Simulation summary

r2SCAN meta-GGA predicts that a neutral Al vacancy defect (Vac(Al)) in Al1 Pd3 in P4/mbm (32-atom cell, Pd-rich growth conditions) has a formation energy of 1.14 eV.
PET-OMat-S (machine-learned potential) predicts that a neutral Fe vacancy (site 3 of 3) in Fe3Co4Ga in P4/mmm (32-atom cell, from the pure elements) has a formation energy of 2.07 eV.
DFT (PBEsol) predicts that a neutral Y vacancy (14-fold site) in Y3GaN in Cmcm (30-atom cell, from the pure elements) has a formation energy of 2.97 eV.
HSE06 hybrid DFT predicts that neutral W on the vanadium site (W(V)) in C1 N4 V1 W4 in P3m1 (vs. pure elements, 40 atoms/cell) (remark: doubtful: it includes the strain energy of another functional's geometry) has a formation energy of 2.25 eV.
DFT (PBEsol) predicts that a neutral Si vacancy defect (Vac(Si)) (next to 2 Ir and 7 Ti) in Ir2 Si3 Ti3 in Cmcm (vs. pure elements, 48 atoms/cell) has a formation energy of 4.07 eV.
HSE06 hybrid DFT gives a neutral Mg vacancy (site 1 of 3) in CsMg3CdAs3 in Pmm2 (32-atom cell, from the pure elements) (remark: doubtful: it includes the strain energy of another functional's geometry) a formation energy of 3.64 eV.
PET-OMat-S (machine-learned potential) predicts that neutral Al on the In site (Al(In)) in Al4 Ga1 In2 P7 in Imm2 (vs. pure elements, 28 atoms/cell) has a formation energy of -0.82 eV.
r2SCAN+D3(BJ) predicts that a neutral I vacancy in AuI in C2/m (32-atom cell, I-rich) (remark: doubtful: it relaxed to a cell whose proportions differ from the given one's by over 8%) has a formation energy of 2.13 eV.